PET-OMAD-S (machine-learned potential) gives Na4RbI5(010) in C2/m (6.9 Å thin film) a γ_surf of 0.2 J/m².
r²SCAN gives AlInTe3(010) in P2_1/c (8.1 Å thin film) a γ_surf of 0.2 J/m².
PBEsol predicts that Pt2GdGe2(100) in P4/nmm (4.3 Å thin film) has a γ_surf of 1.2 J/m².
LDA gives AlIn3As4(11-20) in P3m1 (6.3 Å thin film) (remark: doubtful: it includes the strain energy of another functional's geometry) a γ_surf of 0.6 J/m².
r²SCAN+rVV10 predicts that W2Ta5(0001) in R-3m (19.5 Å thin film) has a γ_surf of 3.8 J/m².
HSE12s predicts that InZnScY(110) in F-43m (10.0 Å thin film) (remark: doubtful: it includes the strain energy of another functional's geometry) has a γ_surf of 1.1 J/m².
r²SCAN predicts that Ru2WTa3(001) in Imma (20.1 Å thin film) has a γ_surf of 3.0 J/m².
HSE06 predicts that IrNaS2(10-10) in P-3m1 (6.3 Å thin film) has a γ_surf of 0.9 J/m².
r²SCAN gives ScTeSe(010) in Cmcm (14.5 Å thin film) a γ_surf of 0.6 J/m².
r²SCAN+SOC predicts that La4Mg3Ge(110) in P4/mmm (11.1 Å thin film) (remark: doubtful: it includes the strain energy of another functional's geometry) has a γ_surf of 0.8 J/m².
HSE12s gives AgMgBa(001) in Pnma (13.5 Å thin film) (remark: doubtful: it includes the strain energy of another functional's geometry) a γ_surf of 0.5 J/m².
r²SCAN predicts that AgNaF2(100) in C2/m (10.9 Å thin film) has a γ_surf of 0.3 J/m².
r²SCAN predicts that GdKTe4(100) in P4/nbm (10.1 Å thin film) has a γ_surf of 0.4 J/m².
PET-OMat-S (machine-learned potential) gives the (10-10) surface of Ti2TaRu6Al3 in P-3m1 (7.4 Å film) a γ_surf of 2.7 J/m².
r²SCAN+SOC gives the (11-20) surface of BaHfAs2 in R-3m (4.0 Å film) (remark: doubtful: it includes the strain energy of another functional's geometry) a γ_surf of 0.6 J/m².
MACE-MPA-0 (machine-learned potential) gives ZnHgSeTe(110) in Pmn2_1 (7.7 Å thin film) a γ_surf of 0.3 J/m².
HSE06 gives AgSr2(010) in C2/m (8.6 Å thin film) (remark: doubtful: it includes the strain energy of another functional's geometry) a γ_surf of 0.5 J/m².
PBEsol gives GaAu(110) in Pnma (4.7 Å thin film) a γ_surf of 0.9 J/m².
HSE06 gives PtZrSi(10-10) in P6_3mc (3.6 Å thin film) (remark: doubtful: it includes the strain energy of another functional's geometry) a γ_surf of 2.3 J/m².
EAM (force field) predicts that AlNiPtCo(11-20) in R3m (6.7 Å thin film) has a γ_surf of 2.0 J/m².
HSE06 gives the (100) surface of Lu2Ni2In in P4/mbm (7.2 Å film) (remark: doubtful: it includes the strain energy of another functional's geometry) a γ_surf of 1.4 J/m².
r²SCAN gives RhIr2Fe(100) in I4/mmm (3.8 Å thin film) a γ_surf of 2.8 J/m².
PBEsol predicts that AlPt5(010) in Cmmm (5.8 Å thin film) has a γ_surf of 2.0 J/m².
rigid-ion Morse (force field) predicts that CoBaO2(10-10) in P3_121 (6.6 Å thin film) has a γ_surf of 1.1 J/m².